Simulation summary

| compound | symmetry | method | remark | CBM effective mass [m0] |
|---|---|---|---|---|
| GaO₃Sc | C2/c | r²SCAN | - | 0.52 |
| PbSn₅Te₆ | C2/m | HSE06 | doubtful | 0.12 |
| SrBe2PAs | I4mm | PBEsol | - | 0.60 |
| Cl₆CsRbSr₂ | Cmmm | PBEsol+D3(BJ) | - | 0.41 |